Computed values

Task: estimate the r²SCAN result for hexagonal GaPdAc (space group P-6m2).
Answer: ⟨V_Bader⟩(Ac) 26.3 Å3, ⟨V_Bader⟩(Pd) 26.3 Å3 and ⟨V_Bader⟩(Ga) 22.4 Å3

Q: What does r²SCAN give for Fe5As (space group C2/m)?
A: The intraband plasma frequency is 4.54 eV, the square root of the mean-square Fermi velocity is 4.14 ×10⁵ m/s, the interconnect figure of merit ρλ is 12.6 ×10⁻¹⁶ Ω m², the min. plasma freq. is 4.05 eV, the largest intraband plasma frequency is 4.80 eV and the ρλ product along the best axis is 11.1 ×10⁻¹⁶ Ω m².

Q: What does r²SCAN+rVV10 give for monoclinic C8H18N2NiS2 (space group Pc)?
A: The Bader partial charge averaged over N sites is -1.04 e, the Bader partial charge averaged over H sites is 0.04 e, the Bader partial charge averaged over Ni sites is 0.67 e, the Bader partial charge averaged over C sites is 0.19 e and the Bader partial charge averaged over S sites is -0.42 e.

Task: estimate the r²SCAN result for tetragonal AgCu3La2As4 (space group P-4m2).
Answer: Bader partial charge averaged over La sites 1.65 e, Bader partial charge averaged over Cu sites 0.06 e, Bader partial charge averaged over Ag sites -0.08 e and Bader partial charge averaged over As sites -0.85 e